Computed values

## tetragonal barium tantalum hafnium oxide (Ba3TaHf2O9) (P4/mmm, #123)
SevenNet-0 (machine-learned potential) results
mean atomic volume: 14.6 Å3/atom

## cubic Si4Ge3C (P-43m, #215), -0.5% axial strain in the [111] direction
PBE results
mean atomic volume: 18.5 Å3/atom